First-principles data

| Compound | Space group | Case | Method | Remark | Result |
|---|---|---|---|---|---|
| Ta3NbN4 | C2/c | - | r2SCAN | - | density of states within about 0.4 eV of the Fermi level 0.146 states/eV per atom; energy relative to the Imm2 order -1.070 meV/atom |
| Nb3Ta3As2P4 | Cm, monoclinic | (001) biaxial strain, ε = -3% | PW91 | - | density of states within about 0.4 eV of the Fermi level 0.217 states/eV per atom |
| NbIr2TiO8 | Cmmm, orthorhombic | P = 12 GPa | PBE | - | density of states within about 0.4 eV of the Fermi level 0.323 states/eV per atom |
| Nb2HfPb3O9 | Cmmm, orthorhombic | (001) biaxial strain, ε = +1.2% | r2SCAN | - | density of states within about 0.4 eV of the Fermi level 0.305 states/eV per atom; mean in-plane stress, positive in tension 4.303 GPa |
| NbZr2HfO8 | P-4m2, tetragonal | P = 4 GPa | PBEsol | doubtful | density of states within about 0.4 eV of the Fermi level 0.250 states/eV per atom |
| NbTa5N6 | R3, rhombohedral | P = 6 GPa | r²SCAN+rVV10 | - | density of states within about 0.4 eV of the Fermi level 0.212 states/eV per atom |
| Rh5B4 | P6_3/mmc, hexagonal | P = 5 GPa | r2SCAN | doubtful | density of states within about 0.4 eV of the Fermi level 0.306 states/eV per atom |
| Mn5C2 | C2/c, monoclinic | - | PW91 | - | density of states within about 0.4 eV of the Fermi level 1.134 states/eV per atom |
| TaHf2C3 | C2/m, monoclinic | - | LDA | - | density of states within about 0.4 eV of the Fermi level 0.235 states/eV per atom |
| MoTa5C6 | C2/m, monoclinic | - | PBE | - | density of states within about 0.4 eV of the Fermi level 0.346 states/eV per atom |
| NbIr | P4/mmm, tetragonal | - | PBEsol | - | density of states within about 0.4 eV of the Fermi level 0.813 states/eV per atom |
| Na9Sn4 | Cmcm | - | PBE | - | density of states within about 0.4 eV of the Fermi level 0.284 states/eV per atom |